Computed values

H|Ge1Si1|H at +0.5% strain with 14.5×10¹² holes per cm² was studied in VASP (PBE, rigid bands), where its Stark shift ΔE_g equals 29 meV, its gate electrode voltage equals -1.09 V and its capacitance-equivalent thickness t_CET equals 1.69 nm.

Within our DFT code (LDA, rigid bands), CN|Si2|H with 15×10¹² electrons per cm² is found to have a Stark shift ΔE_g of 10 meV, a gate electrode voltage of -2.38 V and a capacitance-equivalent thickness t_CET of 1.73 nm.

Within DFT-r2SCAN, H/Si₄/CH3 at a sheet electron density of 1.55×10¹³ cm⁻² is found to have a Stark shift ΔE_g of -48 meV, a gate electrode voltage of 2.09 V and a capacitance-equivalent thickness t_CET of 1.73 nm.

Within VASP (PBE, rigid bands), Cl|Ge1Si1|CN at −1% strain with 25×10¹² electrons per cm² is found to have a Stark shift ΔE_g of 68 meV, a gate electrode voltage of 1.35 V and a capacitance-equivalent thickness t_CET of 1.48 nm.